First-principles data

A Mo atom (bonded to 5 Cl, and to 3 Rh of the surface) of intact adsorbed MoCl5 on clean Rh(111) surface (adsorption density 1.01 nm⁻²) was studied in PBEsol ΔSCF on r²SCAN+rVV10 geometries (remark: not checked against measurements; includes a rearrangement of the slab; about the mean of a spin-split line; less sure for a transition metal in a compound), where its vacuum-referenced Mo 3d5/2 binding-energy shift from Mo bonded to 6 C in gas-phase molybdenum hexacarbonyl (using the adsorbate-free surface's work function) equals -0.92 eV.

A Mo atom (in Cl3HMoO; bonded to O and 3 Cl, and to 2 O of the surface) of the adsorbed product of the step O-MoCl4* + H2O → O-MoCl3(OH)* + HCl (earlier: MoCl5 binds at O-H and loses Cl as HCl) on hydroxylated monoclinic HfO2(-111), with 2.3 terminal OH and 2.3 bridging OH per nm² (coverage 0.76 per nm²) was studied in r²SCAN ΔSCF on r²SCAN+rVV10 geometries (remark: not checked against measurements; the product may have lower forms; about the mean of a spin-split line; functionals disagree widely; less sure for a transition metal in a compound), where its core-level Mo 3d5/2 binding-energy shift relative to Mo bonded to 6 C in gaseous hexacarbonylmolybdenum equals 2.15 eV, its initial-state part of the Mo 3d5/2 shift (relative to Mo bonded to 6 C in gaseous hexacarbonylmolybdenum) equals 2.94 eV and its final-state (screening) part of the Mo 3d5/2 shift (relative to Mo bonded to 6 C in gaseous hexacarbonylmolybdenum) equals -0.79 eV.

A surface Mo atom (bonded to 10 Mo, and to 2 C of the adsorbate; 0.2 Å above the adsorbate-free surface's top heavy atom; one of 2 alike) beside intact adsorbed MgCp2 on bare Mo(110) (coverage 0.89 per nm²) was studied in r²SCAN ΔSCF on r²SCAN+rVV10 geometries (remark: its lab check passed, but had no case like this; partly dissociated, with a bond stretched by over 18%), where its ΔEB(Mo 3d5/2) relative to the substrate line equals 0.01 eV, its Mo 3d5/2 XPS shift due to initial-state effects, measured from the substrate's own peak equals 0.18 eV and its Mo 3d5/2 final-state shift vs. the substrate line equals -0.17 eV.

A Mo atom (bonded to 4 N) of intact adsorbed Mo(NtBu)2(NMe2)2 on amorphous Al₂O₃ bearing 7.2 OH groups per square nanometer (adsorption density 0.45 nm⁻²) was studied in PBEsol ΔSCF on r²SCAN+rVV10 geometries (remark: not checked against measurements; one small patch, and a learned potential made the glass; the surface is metastable, as it has a lower form; at best metastable, as a reacted form is lower; a bond of the surface opens; less sure for a transition metal in a compound), where its core-level Mo 3d5/2 binding-energy shift (relative to Mo bonded to 4 N in gaseous Mo(NtBu)2(NMe2)2) equals 0.66 eV.

A Mo atom (in Cl2Mo; bonded to 2 Cl, and to 3 Ta of the surface) of reacted MoCl5 (split into Cl2Mo (on Ta) and 3 × Cl (on Ta)) on bare θ-TaN(0001), ending in Ta (adsorption density 1.12 nm⁻²) was studied in PBEsol ΔSCF on r²SCAN+rVV10 geometries (remark: not checked against measurements; the surface is metastable, as it has a lower form; other products may be lower; less sure for a transition metal in a compound), where its vacuum-referenced Mo 3d5/2 binding-energy shift from Mo bonded to 6 C in gas-phase molybdenum hexacarbonyl (using the adsorbate-free surface's work function) equals -2.38 eV.

A Mo atom (bonded to 6 C, and to 2 Ta of the surface) of intact adsorbed Mo(CO)6 on bare Ta(110) (coverage 0.81 per nm²) was studied in PBEsol ΔSCF on r²SCAN+rVV10 geometries (remark: not checked against measurements; less sure for a transition metal in a compound), where its vacuum-referenced Mo 3d5/2 binding-energy shift from Mo bonded to 6 C in gas-phase molybdenum hexacarbonyl (using the adsorbate-free surface's work function) equals -1.87 eV.

A Mo atom (in C12H30MoN4; bonded to 4 N, and to W of the surface) of reacted Mo(NtBu)2(NMe2)2 (split into C10H24MoN3 (on W) and C2H6N (on W)) on clean W(110) surface (adsorption density 0.67 nm⁻²) was studied in RPBE ΔSCF on r²SCAN+rVV10 geometries (remark: not checked against measurements; other products may be lower; less sure for a transition metal in a compound), where its core-level Mo 3d5/2 binding-energy shift (relative to Mo bonded to 4 N in gaseous Mo(NtBu)2(NMe2)2, after adding the adsorbate-free surface's work function) equals -1.83 eV.

Within PBEsol ΔSCF on r²SCAN+rVV10 geometries, a Mo atom (in C4MoO4; bonded to 4 C, and to 2 Ti of the surface) of reacted Mo(CO)6 (split into C4MoO4 (on Ti), C (on Ti), O (on Ti) and CO (on Ti)) on clean Ti(0001) surface (adsorption density 0.84 nm⁻²) (remark: not checked against measurements; other products may be lower; less sure for a transition metal in a compound) is found to have a vacuum-referenced Mo 3d5/2 binding-energy shift from Mo bonded to 6 C in gas-phase molybdenum hexacarbonyl (using the adsorbate-free surface's work function) of -2.51 eV.